Calculated properties

r²SCAN run on rhombohedral Co3Ga4 in R-3m finished: mean on site force constant (Co) = 152 N/m, mean on site force constant (Ga) = 135 N/m
r²SCAN run on cubic CsY(SeO3)2 in Pa-3 finished: mean on site force constant (Cs) = 34 N/m, mean on site force constant (Y) = 218 N/m, mean on site force constant (Se) = 560 N/m, mean on site force constant (O) = 214 N/m
r2SCAN+rVV10 run on hexagonal K6Na3AlSb4 in P6_3/mmc finished: mean on site force constant (K) = 26 N/m, mean on site force constant (Na) = 25 N/m, mean on site force constant (Al) = 119 N/m, mean on site force constant (Sb) = 64 N/m
r²SCAN run on Li2Ag2TiS4 in I-42m finished: mean on site force constant (Li) = 31 N/m, mean on site force constant (Ag) = 61 N/m, mean on site force constant (Ti) = 293 N/m, mean on site force constant (S) = 127 N/m
r²SCAN run on monoclinic Cu3(OH)2F4 in P2_1/c finished: mean on site force constant (Cu) = 233 N/m, mean on site force constant (O) = 417 N/m, mean on site force constant (H) = 244 N/m, mean on site force constant (F) = 103 N/m
r²SCAN run on Ge3N4 in I-43d finished: mean on site force constant (Ge) = 461 N/m, mean on site force constant (N) = 361 N/m
r²SCAN run on orthorhombic ZnInAlO4 in Cmcm finished: mean on site force constant (Zn) = 176 N/m, mean on site force constant (In) = 274 N/m, mean on site force constant (Al) = 424 N/m, mean on site force constant (O) = 237 N/m
r2SCAN+rVV10 run on Th3P4-type Th3Sb4 finished: mean on site force constant (Th) = 121 N/m, mean on site force constant (Sb) = 106 N/m